Computed values

Q: What does one-shot HSE06 on r2SCAN+rVV10 orbitals and geometries give for a freestanding ($\bar{1}$01)-oriented monoclinic HfO$_{2}$ (P21/c) thin film with a thickness of 7 cation layers (bare) (remark: this method missed its lab check; the k-mesh can miss a band edge)?
A: The E$_{vac}$ − E$_{VBM}$(bulk) averaged over both surfaces is 7.80 eV.

Task: estimate the rev-vdW-DF2 result for HCOO adsorbed on the (0001) face of ruthenium with an existing adlayer of 1.9 EtCp/nm² (1.59 nm² cell).
Answer: shortest O-Ru distance (adsorbate O, surface Ru) 2.14 Å, max. O-C bond length (adsorbate) 1.27 Å and C–H bond distance in the adsorbate 1.11 Å

Task: estimate the LAK ΔSCF on r2SCAN geometries result for an O atom (neighbours Ga at 1.82 Å (which has 4 O), Zn at 1.98 Å (4 O), In at 2.04 Å (5 O); 2.95 Å from the defect) at interstitial H (charge -1; as H on metal; nearest metals In at 1.8 Å, Ga at 2.8 Å, In at 3.1 Å, In at 3.1 Å and Zn at 3.2 Å) in low-density a-InGaZnO$_{4}$ model with ρ = 4.75 g·cm⁻³ (remark: not checked against measurements; a learned potential made the glass; usually not the lowest form at this charge; without the cell's charged background, about 0.2 eV higher per unit of positive charge).
Answer: ΔE$_{B}$(O 1s) with respect to the pristine-film O average -0.75 eV

Q: What does PBEsol on r2SCAN+rVV10 geometries give for a free-standing (110) film of 4 cation layers cut from rutile (P42/mnm) TiO2 (2×1 cell, with 2 H2O taken up on each face per 38 Å² cell) (remark: not checked against measurements; these methods wrongly put other TiO2 phases below rutile)?
A: The energy relative to bulk rutile (P42/mnm) and isolated H$_{2}$O at 0 K is -87.8 meV per cation.